Within PBEsol, monoclinic CoIrMn₂ (C2/m, #12) (5 GPa) (remark: not the ground state) is found to have a volume of 11.2 Å³/atom.
monoclinic Zr₃Si₃N₈ (C2, #5) was studied in HSE06@PBE, where its calculated band gap equals 2.82 eV.